Calculated properties

Calculations on Al2Cu4NbTi (Pmm2) with HSE06 yield a calculated band gap Eg of 0.00 eV.
With rMS-RPBEl, we obtain for PdCuP (F-43m) a calculated band gap Eg of 0.00 eV.
With HISS, we obtain for AlW2Nb3 (P4/mmm) (in the V3W2Al lattice) a calculated band gap Eg of 0.00 eV.
With PBEsol0+SOC, we obtain for Zn2STe (P3m1) a calculated band gap Eg of 1.49 eV. As measured, ZnS0.5Te0.5 (alloy) has a band gap of 2.36 eV.
With HSE06, we obtain for Tl2KRbBr2Cl2 (P2/m) a calculated band gap Eg of 4.28 eV.
With HSE06, we obtain for Cu3YP (P4mm) a calculated band gap Eg of 0.00 eV.
With LDA (VWN), we obtain for Al2LaCaSi2 (P-3m1) a calculated band gap Eg of 0.00 eV.
Calculations on Sc4Se3SCl4 (Fmm2) with TASK yield a calculated band gap Eg of 2.41 eV.
With HSE06, we obtain for YEu4Ba (P4/mmm) (remark: doubtful: it relaxed to a cell whose proportions differ from the given one's by over 8%) a calculated band gap Eg of 0.00 eV.
With HSE06, we obtain for Al4As3Sb (Pmm2) (P = 4.5 GPa) a calculated band gap Eg of 1.34 eV.
Calculations on GaCu6Hf (P4/mmm) (in the HfRh6Ga lattice) with PBEsol yield a calculated band gap Eg of 0.00 eV.
With HSE06, we obtain for AlCu2Sr (C2/m) a calculated band gap Eg of 0.00 eV.